Computed values

When Ti8CoPd3 (P4/mmm, #123) ((110)-plane biaxial strain: +2%) is calculated with PBEsol, the relative change in the (110) interplanar spacing is -1.913 %.